Calculated properties

With hybrid DFT (HSE06), we obtain for boron at an interstitial site in germanium-I (charge state -1) (remark: rough, as its electronic state depends on the k-points) a smallest eigenvalue of the on-site force-constant matrix of B of 8.0 eV/Å², a middle eigenvalue of the on-site force-constant matrix of B of 8.4 eV/Å² and a maximum principal value of the onsite force-constant tensor Φii of the boron atom of 21.0 eV/Å².